First-principles data

DFT (r2SCAN) gives an O atom (bonded to 1 In, 1 Ga and 1 Zn; 1.72 Å from the defect) at an O vacancy holding two H (charge +2; as one H on metal and a hydroxyl; the missing O was bonded to 1 In and 2 Zn; nearest metals Zn at 1.9 Å, Zn at 2.0 Å, In at 2.1 Å, In at 3.3 Å and Ga at 3.4 Å) in a-InGaZnO (In:Ga:Zn = 3:1:2) (remark: not checked against measurements; a learned potential made the glass; without the cell's charged background, about 0.2 eV higher per unit of positive charge; with the core hole its sign may differ) an initial-state O 1s core-level shift (CLS) from the mean O binding energy in the defect-free film of 0.22 eV and a defect-induced initial-state shift in the O 1s binding energy of the same atom of 0.45 eV.